First-principles data

formula & system & functional & remark & energy barrier relative to the adsorbed reactants [eV] & ΔE‡ relative to separated reactants [eV] & transition-state energy relative to the adsorbed products [eV] & effective barrier with desorption included (largest climb from any state to a later one along the reaction path) [eV] \\
\hline
α-cristobalite SiO$_2$(101) at a hydroxyl coverage of 4.9 nm⁻² (one OH per silanol Si) & reaction O-H* + Sn(OMe)4 → O-Sn(OMe)3* + MeOH (first ligand exchange), 1.63 nm² cell & HSE06-D3(BJ)//r2SCAN+rVV10 & r2SCAN+rVV10 missed its lab check on barriers & 0.42 & -1.17 & 0.53 & 0.69 \\